DFT results

* Ti substituting for Si at the (101) twin boundary in MnP-type NiSi, one solute atom per 1.01 nm²: DFT (r2SCAN) (remark: not checked against measurements; the fracture surfaces are metastable) Rice-Wang ΔW$_{sep}$ per solute, no solute migration to a better surface site after cleavage (< 0 embrittling) 0.36 eV, change in the Griffith work of interfacial separation due to the solute (solute left at the site where cleavage finds it) 0.06 J m⁻², surface segregation energy from a substitutional site in bulk NiSi, solute left at its as-cleaved site (negative if bound) -0.67 eV
* Ru_Ni at the CSL interface between NiAl(110) and bilayer graphene, solute coverage of one atom per 1.04 nm², surface unit cells matched 9:20, relative rotation 30°, 0.8% and -1.2% strain on graphene: rev-vdW-DF2 (remark: the same calculation in r2SCAN missed its lab check; an idealized interface, with no sites tried inside the graphene) free-surface minus interface segregation energy per solute atom (Rice-Wang, negative = embrittling), with the solute on the NiAl fracture surface 0.00 eV
* P-doped coincidence interface between Ru(0001) and Ti(0001), Γ = 1/1.01 atoms/nm², 16:13 interface supercell, twisted by 13.9°, Ti lattice strained 2.2% and 2.2%: DFT-PBEsol (remark: the same calculation in r2SCAN missed its lab check; an idealized interface, with no sites tried inside the Ti; a lower structure may exist; the conductor would break within itself first) solute-induced change in the work of separation per solute atom in the Rice-Wang model, solute on the Ti side after fracture (negative = embrittling) -0.85 eV
* manganese substituted for titanium at the (101) twin boundary in C54-structured TiSi$_2$, solute coverage of one atom per 0.80 nm², a < b < c setting: DFT-PBEsol (remark: not checked against measurements) Rice-Wang change in work of separation per solute atom, solute at its most stable site on either fracture surface (negative if embrittling) -0.64 eV